Computed values

We ran HSE06 on r2SCAN geometries on an H atom (of a hydroxyl; nearest O at 0.978 and 2.10 Å; its O has Zn at 2.05 Å (which has 4 O), Ga at 2.08 Å (5 O), Zn at 2.15 Å (4 O)) at interstitial H (charge +1; as a hydroxyl; nearest metals Zn at 2.4 Å, Ga at 2.4 Å, Zn at 2.4 Å, Ga at 2.6 Å and Zn at 3.0 Å) in amorphous Ga-Zn oxide (Ga:Zn = 1:1) (remark: such values missed their lab check, which had only other elements; a learned potential made the glass) and found that its C_Q(²H) is 0.260 MHz and its EFG asymmetry parameter η is 0.03. We ran r2SCAN on an H atom (of a hydroxyl; nearest O at 0.964 and 2.33 Å; its O has Ga at 1.87 Å (which has 5 O), Ga at 1.98 Å (5 O)) at interstitial H (charge +1; as a hydroxyl; nearest metals Ga at 2.5 Å, Ga at 2.5 Å, Ga at 2.8 Å, Ga at 2.8 Å and In at 3.0 Å) in a-In–Ga–Zn–O with cation ratio In:Ga:Zn = 1:4:1 (remark: such values missed their lab check, which had only other elements; a learned potential made the glass) and found that its C_Q(²H) is 0.303 MHz and its EFG asymmetry parameter η is 0.04. When an H atom (neighbours In at 1.71 Å (which has 4 O), In at 2.33 Å (4 O); nearest O at 2.33 and 2.59 Å) at an O vacancy holding one H (charge -1; as H on metal; the missing O was bonded to 2 In and 1 Ga; nearest metals In at 1.6 Å, Ga at 1.8 Å, In at 2.5 Å, Ga at 3.1 Å and Ga at 3.3 Å) in amorphous In-Ga oxide (In:Ga = 1:2) is calculated with LAK on r2SCAN geometries (remark: such values missed their lab check, which had only other elements; a learned potential made the glass; metals trap two of the electrons, and in HSE06 such forms are almost never as stable as charge +1), the C_Q(²H) is 0.072 MHz and the EFG asymmetry parameter η is 0.13. When an H atom (neighbours Ga at 1.54 Å (which has 3 O); nearest O at 2.28 and 2.49 Å) at an O vacancy with one H 2.0 Å away (charge -1; as H on metal; the missing O was bonded to 3 Ga; the metals nearest to the vacant site are Ga at 1.2 Å, Ga at 1.5 Å, Ga at 2.9 Å, Ga at 3.3 Å and Ga at 3.5 Å) in amorphous Ga-Zn oxide (Ga:Zn = 5:1) is calculated with r2SCAN (remark: such values missed their lab check, which had only other elements; a learned potential made the glass; metals trap two of the electrons; includes a lasting rearrangement of the glass), the C_Q(²H) is 0.078 MHz and the EFG asymmetry parameter η is 0.22. We ran r2SCAN on an H atom (neighbours In at 1.86 Å (which has 3 O); nearest O at 2.61 and 2.70 Å) at an O vacancy holding two H (charge 0; as two H on metals; the missing O was bonded to 3 In; nearest metals In at 1.8 Å, In at 2.2 Å, In at 2.3 Å, In at 3.1 Å and In at 3.3 Å) in amorphous indium-zinc oxide (5:1 In:Zn) (remark: such values missed their lab check, which had only other elements; a learned potential made the glass; includes a lasting rearrangement of the glass) and found that its C_Q(²H) is 0.037 MHz and its EFG asymmetry parameter η is 0.26. When an H atom (neighbours In at 1.85 Å (which has 4 O), In at 1.97 Å (3 O); nearest O at 2.43 and 2.56 Å) at an O vacancy with one H 3.1 Å away (charge -1; as H on metal; the missing O was bonded to 3 In; the metals nearest to the vacant site are In at 1.5 Å, In at 2.1 Å, In at 2.4 Å, Zn at 2.4 Å and In at 3.6 Å) in amorphous indium-zinc oxide (2:1 In:Zn) is calculated with r2SCAN (remark: such values missed their lab check, which had only other elements; a learned potential made the glass; it may ionize in a larger cell; metals trap two of the electrons, and in HSE06 such forms are almost never as stable as charge +1; includes a lasting rearrangement of the glass), the C_Q(²H) is 0.053 MHz and the EFG asymmetry parameter η is 0.31. We ran r2SCAN on an H atom (neighbours Zn at 1.62 Å (which has 3 O), Zn at 1.77 Å (4 O); nearest O at 2.56 and 2.58 Å) at an O vacancy with one H 2.6 Å away (charge -1; as H on metal; the missing O was bonded to 2 In and 2 Zn; the metals nearest to the vacant site are In at 1.6 Å, In at 2.0 Å, Zn at 2.2 Å, Zn at 2.3 Å and Ga at 3.4 Å) in underdense amorphous InGaZnO4 of density 5.24 g/cm³ (remark: such values missed their lab check, which had only other elements; a learned potential made the glass; metals trap two of the electrons, and in HSE06 such forms are almost never as stable as charge +1) and found that its C_Q(²H) is 0.047 MHz and its EFG asymmetry parameter η is 0.64. We ran HSE06 on r2SCAN geometries on an H atom (neighbours Ga at 1.69 Å (which has 4 O), Zn at 1.85 Å (4 O), Zn at 1.87 Å (5 O); nearest O at 2.23 and 2.33 Å) at an O vacancy with one H 3.9 Å away (charge -1; as H on metal; the missing O was bonded to 1 Ga and 3 Zn; the metals nearest to the vacant site are Ga at 1.6 Å, Zn at 1.6 Å, Ga at 2.0 Å, Ga at 3.2 Å and Ga at 3.3 Å) in a-In–Ga–Zn–O with cation ratio In:Ga:Zn = 1:3:2 (remark: such values missed their lab check, which had only other elements; a learned potential made the glass; it may ionize in a larger cell; metals trap two of the electrons, and in HSE06 such forms are almost never as stable as charge +1) and found that its C_Q(²H) is -0.041 MHz and its EFG asymmetry parameter η is 0.52. We ran LAK on r2SCAN geometries on an H atom (neighbours Zn at 1.59 Å (which has 3 O); nearest O at 2.59 and 2.66 Å) at interstitial H (charge -1; as H on metal; nearest metals Zn at 1.6 Å, Ga at 2.2 Å, Ga at 2.6 Å, Ga at 3.0 Å and Zn at 3.1 Å) in a-In–Ga–Zn–O with cation ratio In:Ga:Zn = 1:1:4 (remark: such values missed their lab check, which had only other elements; a learned potential made the glass; usually not the lowest form at this charge; includes a lasting rearrangement of the glass) and found that its C_Q(²H) is 0.070 MHz and its EFG asymmetry parameter η is 0.08. When an H atom (of a hydroxyl; nearest O at 1.000 and 1.70 Å; its O has Ga at 1.82 Å (which has 4 O), Zn at 1.99 Å (4 O)) at interstitial H (charge -1; as a hydroxyl; nearest metals Ga at 2.3 Å, Zn at 2.4 Å, In at 2.9 Å, Zn at 3.1 Å and In at 3.3 Å) in amorphous In-Ga-Zn oxide (In:Ga:Zn = 2:1:2) is calculated with LAK on r2SCAN geometries (remark: such values missed their lab check, which had only other elements; a learned potential made the glass; the structure isn't a minimum in HSE06; metals trap two of the electrons, and in HSE06 such forms are almost never as stable as charge +1; includes a lasting rearrangement of the glass), the C_Q(²H) is 0.191 MHz and the EFG asymmetry parameter η is 0.18. We ran LAK on r2SCAN geometries on an H atom (neighbours Ga at 1.56 Å (which has 3 O), In at 2.23 Å (5 O); nearest O at 2.56 and 2.61 Å) at an O vacancy holding one H (charge +1; as H on metal; the missing O was bonded to 2 In, 1 Ga and 1 Zn; nearest metals Ga at 1.7 Å, In at 2.2 Å, In at 2.3 Å, Zn at 2.7 Å and Ga at 3.2 Å) in amorphous In-Ga-Zn oxide (In:Ga:Zn = 3:1:1) (remark: such values missed their lab check, which had only other elements; a learned potential made the glass; includes a lasting rearrangement of the glass) and found that its C_Q(²H) is 0.092 MHz and its EFG asymmetry parameter η is 0.11. When an H atom (of a hydroxyl; nearest O at 0.993 and 1.61 Å; its O has Ga at 1.87 Å (which has 4 O), Ga at 2.26 Å (5 O), In at 2.32 Å (6 O)) at interstitial H (charge +1; as a hydroxyl; nearest metals Zn at 2.3 Å, Zn at 2.4 Å, Ga at 2.4 Å, Ga at 2.5 Å and In at 3.0 Å) in a-In–Ga–Zn–O with cation ratio In:Ga:Zn = 2:3:1 is calculated with r2SCAN (remark: such values missed their lab check, which had only other elements; a learned potential made the glass), the C_Q(²H) is 0.199 MHz and the EFG asymmetry parameter η is 0.06. When an H atom (neighbours Zn at 1.68 Å (which has 3 O), Zn at 1.74 Å (4 O), In at 1.95 Å (3 O); nearest O at 2.49 and 2.65 Å) at an O vacancy with two H 4.1 and 4.2 Å away (charge 0; as two H on metals; the missing O was bonded to 4 In; the metals nearest to the vacant site are In at 2.3 Å, In at 2.6 Å, In at 2.6 Å, In at 2.8 Å and Zn at 3.0 Å) in amorphous In-Zn oxide (In:Zn = 1:2) is calculated with HSE06 on r2SCAN geometries (remark: such values missed their lab check, which had only other elements; a learned potential made the glass), the C_Q(²H) is -0.058 MHz and the EFG asymmetry parameter η is 0.21. When an H atom (neighbours In at 1.88 Å (which has 4 O), In at 2.07 Å (5 O); nearest O at 2.60 and 2.75 Å) at an O vacancy holding one H (charge +1; as H on metal; the missing O was bonded to 4 In; nearest metals In at 2.0 Å, In at 2.2 Å, In at 2.4 Å, In at 2.6 Å and In at 3.3 Å) in amorphous indium-gallium oxide (3:1 In:Ga) is calculated with HSE06 on r2SCAN geometries (remark: such values missed their lab check, which had only other elements; a learned potential made the glass), the C_Q(²H) is 0.044 MHz and the EFG asymmetry parameter η is 0.27. We ran r2SCAN on an H atom (of a hydroxyl; nearest O at 0.994 and 1.66 Å; its O has Zn at 1.99 Å (which has 5 O), Zn at 2.03 Å (4 O), In at 2.57 Å (4 O)) at interstitial H (charge -1; as a hydroxyl; nearest metals Zn at 2.4 Å, Zn at 2.4 Å, Zn at 2.7 Å, Zn at 2.7 Å and Zn at 3.0 Å) in amorphous indium-zinc oxide (1:5 In:Zn) (remark: such values missed their lab check, which had only other elements; a learned potential made the glass; it may ionize in a larger cell; metals trap two of the electrons, and in HSE06 such forms are almost never as stable as charge +1; includes a lasting rearrangement of the glass) and found that its C_Q(²H) is 0.207 MHz and its EFG asymmetry parameter η is 0.07. When an H atom (neighbours Zn at 1.68 Å (which has 3 O), In at 1.91 Å (5 O); nearest O at 2.66 and 2.75 Å) at an O vacancy holding two H (charge 0; as two H on metals; the missing O was bonded to 2 In and 2 Zn; nearest metals Zn at 1.8 Å, In at 2.2 Å, In at 2.4 Å, Zn at 2.6 Å and Ga at 3.3 Å) in amorphous In-Ga-Zn oxide (In:Ga:Zn = 1:1:2) is calculated with LAK on r2SCAN geometries (remark: such values missed their lab check, which had only other elements; a learned potential made the glass), the C_Q(²H) is 0.055 MHz and the EFG asymmetry parameter η is 0.50. We ran r2SCAN on an H atom (neighbours Ga at 1.69 Å (which has 4 O), In at 2.19 Å (5 O); nearest O at 2.38 and 2.42 Å) at interstitial H (charge -1; as H on metal; nearest metals Ga at 1.7 Å, In at 2.2 Å, In at 2.8 Å, Ga at 2.9 Å and Ga at 3.1 Å) in amorphous In-Ga oxide (In:Ga = 2:1) (remark: such values missed their lab check, which had only other elements; a learned potential made the glass; the structure isn't a minimum in HSE06; usually not the lowest form at this charge) and found that its C_Q(²H) is 0.060 MHz and its EFG asymmetry parameter η is 0.15. We ran HSE06 on r2SCAN geometries on an H atom (of a hydroxyl; nearest O at 0.973 and 1.88 Å; its O has Zn at 1.93 Å (which has 5 O), In at 2.10 Å (6 O)) at interstitial H (charge +1; as a hydroxyl; nearest metals Zn at 2.6 Å, Ga at 2.8 Å, In at 2.8 Å, In at 2.8 Å and Ga at 2.9 Å) in a-In–Ga–Zn–O with cation ratio In:Ga:Zn = 2:1:3 (remark: such values missed their lab check, which had only other elements; a learned potential made the glass; includes a lasting rearrangement of the glass) and found that its C_Q(²H) is 0.263 MHz and its EFG asymmetry parameter η is 0.06. When an H atom (neighbours Zn at 1.59 Å (which has 3 O), Zn at 1.68 Å (4 O); nearest O at 2.30 and 2.51 Å) at an O vacancy with one H 2.5 Å away (charge -1; as H on metal; the missing O was bonded to 2 In and 2 Zn; the metals nearest to the vacant site are In at 1.6 Å, In at 1.9 Å, In at 2.5 Å, Zn at 2.5 Å and Zn at 2.8 Å) in a-In–Ga–Zn–O with cation ratio In:Ga:Zn = 5:1:6 is calculated with HSE06 on r2SCAN geometries (remark: such values missed their lab check, which had only other elements; a learned potential made the glass; it may ionize in a larger cell; metals trap two of the electrons, and in HSE06 such forms are almost never as stable as charge +1; includes a lasting rearrangement of the glass), the C_Q(²H) is 0.072 MHz and the EFG asymmetry parameter η is 0.41. When an H atom (of a hydroxyl; nearest O at 0.969 and 2.10 Å; its O has Zn at 2.07 Å (which has 5 O), Zn at 2.07 Å (5 O), Zn at 2.11 Å (4 O)) at interstitial H (charge -1; as a hydroxyl; nearest metals Zn at 2.4 Å, Zn at 2.5 Å, Zn at 2.6 Å, Zn at 2.6 Å and Zn at 2.8 Å) in amorphous gallium-zinc oxide (1:5 Ga:Zn) is calculated with r2SCAN (remark: such values missed their lab check, which had only other elements; a learned potential made the glass; it may ionize in a larger cell; metals trap two of the electrons, and in HSE06 such forms are almost never as stable as charge +1; includes a lasting rearrangement of the glass), the C_Q(²H) is 0.287 MHz and the EFG asymmetry parameter η is 0.05. We ran LAK on r2SCAN geometries on an H atom (of a hydroxyl; nearest O at 0.972 and 2.21 Å; its O has In at 2.15 Å (which has 6 O), In at 2.36 Å (6 O), In at 2.47 Å (6 O)) at interstitial H (charge -1; as a hydroxyl; nearest metals In at 2.7 Å, In at 2.9 Å, Ga at 3.1 Å, Ga at 3.2 Å and In at 3.2 Å) in amorphous In-Ga-Zn oxide (In:Ga:Zn = 1:2:1) (remark: such values missed their lab check, which had only other elements; a learned potential made the glass; metals trap two of the electrons, and in HSE06 such forms are almost never as stable as charge +1; includes a lasting rearrangement of the glass) and found that its C_Q(²H) is 0.279 MHz and its EFG asymmetry parameter η is 0.00. We ran LAK on r2SCAN geometries on an H atom (neighbours In at 1.90 Å (which has 5 O), In at 1.96 Å (4 O); nearest O at 2.46 and 2.52 Å) at interstitial H (charge -1; as H on metal; nearest metals In at 1.9 Å, In at 2.0 Å, In at 2.9 Å, In at 3.3 Å and In at 3.4 Å) in a-In2O3 (remark: such values missed their lab check, which had only other elements; a learned potential made the glass; the structure isn't a minimum in HSE06; usually not the lowest form at this charge) and found that its C_Q(²H) is 0.039 MHz and its EFG asymmetry parameter η is 0.60. We ran r2SCAN on an H atom (neighbours Ga at 1.65 Å (which has 3 O), Ga at 1.79 Å (2 O); nearest O at 2.54 and 2.60 Å) at an O vacancy holding one H (charge -1; as H on metal; the missing O was bonded to 2 Ga and 1 Zn; nearest metals Ga at 1.4 Å, Zn at 1.8 Å, Ga at 2.2 Å, Ga at 3.1 Å and Ga at 3.2 Å) in amorphous gallium-zinc oxide (2:1 Ga:Zn) (remark: such values missed their lab check, which had only other elements; a learned potential made the glass; metals trap two of the electrons) and found that its C_Q(²H) is 0.059 MHz and its EFG asymmetry parameter η is 0.52. When an H atom (neighbours In at 1.82 Å (which has 4 O), Zn at 1.98 Å (5 O); nearest O at 2.65 and 2.67 Å) at interstitial H (charge -1; as H on metal; nearest metals In at 1.8 Å, Zn at 2.0 Å, Ga at 2.7 Å, In at 2.8 Å and Zn at 2.9 Å) in a-In–Ga–Zn–O with cation ratio In:Ga:Zn = 3:1:2 is calculated with LAK on r2SCAN geometries (remark: such values missed their lab check, which had only other elements; a learned potential made the glass; usually not the lowest form at this charge; includes a lasting rearrangement of the glass), the C_Q(²H) is 0.042 MHz and the EFG asymmetry parameter η is 0.32. When an H atom (neighbours Zn at 1.73 Å (which has 4 O), In at 1.96 Å (5 O); nearest O at 2.51 and 2.61 Å) at an O vacancy holding one H (charge -1; as H on metal; the missing O was bonded to 1 In, 1 Ga and 1 Zn; nearest metals Zn at 1.5 Å, In at 2.1 Å, Ga at 2.5 Å, Zn at 3.3 Å and Zn at 3.4 Å) in a-In–Ga–Zn–O with cation ratio In:Ga:Zn = 5:1:3 is calculated with r2SCAN (remark: such values missed their lab check, which had only other elements; a learned potential made the glass; it may ionize in a larger cell; metals trap two of the electrons, and in HSE06 such forms are almost never as stable as charge +1), the C_Q(²H) is 0.035 MHz and the EFG asymmetry parameter η is 0.88. When an H atom (of a hydroxyl; nearest O at 1.035 and 1.44 Å; its O has Ga at 1.89 Å (which has 4 O), Ga at 2.00 Å (4 O)) at an O vacancy holding two H (charge +2; as one H on metal and a hydroxyl; the missing O was bonded to 3 Ga; nearest metals Ga at 1.8 Å, Ga at 1.8 Å, Ga at 2.3 Å, Ga at 2.9 Å and Ga at 3.3 Å) in a-Ga2O3 is calculated with HSE06 on r2SCAN geometries (remark: such values missed their lab check, which had only other elements; a learned potential made the glass), the C_Q(²H) is 0.126 MHz and the EFG asymmetry parameter η is 0.17. We ran r2SCAN on an H atom (neighbours Zn at 1.68 Å (which has 3 O), In at 1.86 Å (6 O), Zn at 2.24 Å (4 O); nearest O at 2.40 and 2.41 Å) at interstitial H (charge -1; as H on metal; nearest metals Zn at 1.7 Å, In at 1.9 Å, Zn at 2.2 Å, In at 2.5 Å and Zn at 2.9 Å) in amorphous In-Zn oxide (In:Zn = 1:3) (remark: such values missed their lab check, which had only other elements; a learned potential made the glass; usually not the lowest form at this charge) and found that its C_Q(²H) is 0.050 MHz and its EFG asymmetry parameter η is 0.61. We ran LAK on r2SCAN geometries on an H atom (neighbours Zn at 1.65 Å (which has 3 O), In at 1.97 Å (5 O); nearest O at 2.69 and 2.82 Å) at an O vacancy holding one H (charge +1; as H on metal; the missing O was bonded to 3 In and 1 Zn; nearest metals Zn at 1.8 Å, In at 2.2 Å, In at 2.3 Å, In at 2.8 Å and In at 2.9 Å) in amorphous indium-zinc oxide (1:1 In:Zn) (remark: such values missed their lab check, which had only other elements; a learned potential made the glass) and found that its C_Q(²H) is 0.045 MHz and its EFG asymmetry parameter η is 0.83. We ran LAK on r2SCAN geometries on an H atom (of a hydroxyl; nearest O at 0.969 and 2.04 Å; its O has Ga at 1.87 Å (which has 4 O), Ga at 2.29 Å (5 O)) at interstitial H (charge -1; as a hydroxyl; nearest metals Ga at 2.4 Å, Ga at 2.6 Å, Ga at 2.7 Å, Ga at 2.7 Å and Ga at 2.8 Å) in amorphous indium-gallium oxide (1:5 In:Ga) (remark: such values missed their lab check, which had only other elements; a learned potential made the glass; metals trap two of the electrons, and in HSE06 such forms are almost never as stable as charge +1) and found that its C_Q(²H) is 0.285 MHz and its EFG asymmetry parameter η is 0.06. When an H atom (neighbours Ga at 1.64 Å (which has 3 O), In at 1.91 Å (4 O); nearest O at 2.29 and 2.40 Å) at an O vacancy holding one H (charge -1; as H on metal; the missing O was bonded to 1 In and 3 Ga; nearest metals In at 1.5 Å, Ga at 1.7 Å, Ga at 2.1 Å, Ga at 2.7 Å and Ga at 3.0 Å) in amorphous indium-gallium oxide (1:1 In:Ga) is calculated with r2SCAN (remark: such values missed their lab check, which had only other elements; a learned potential made the glass; metals trap two of the electrons, and in HSE06 such forms are almost never as stable as charge +1; includes a lasting rearrangement of the glass), the C_Q(²H) is 0.074 MHz and the EFG asymmetry parameter η is 0.39. We ran HSE06 on r2SCAN geometries on an H atom (neighbours Zn at 1.85 Å (which has 4 O), Ga at 1.87 Å (4 O), In at 1.97 Å (4 O); nearest O at 2.46 and 2.58 Å) at an O vacancy holding two H (charge 0; as two H on metals; the missing O was bonded to 1 In, 2 Ga and 1 Zn; nearest metals Ga at 1.7 Å, Zn at 1.8 Å, In at 2.2 Å, Ga at 3.1 Å and In at 3.7 Å) in a-In–Ga–Zn–O with cation ratio In:Ga:Zn = 2:1:1 (remark: such values missed their lab check, which had only other elements; a learned potential made the glass) and found that its C_Q(²H) is -0.033 MHz and its EFG asymmetry parameter η is 0.66. When an H atom (of a hydroxyl; nearest O at 1.017 and 1.53 Å; its O has In at 2.08 Å (which has 3 O), In at 2.21 Å (6 O), In at 2.43 Å (5 O)) at interstitial H (charge -1; as a hydroxyl; nearest metals In at 2.6 Å, In at 2.6 Å, In at 2.7 Å, In at 2.8 Å and In at 3.1 Å) in a-In–Ga–Zn–O with cation ratio In:Ga:Zn = 10:1:1 is calculated with LAK on r2SCAN geometries (remark: such values missed their lab check, which had only other elements; a learned potential made the glass; it may ionize in a larger cell; metals trap two of the electrons, and in HSE06 such forms are almost never as stable as charge +1), the C_Q(²H) is 0.151 MHz and the EFG asymmetry parameter η is 0.08.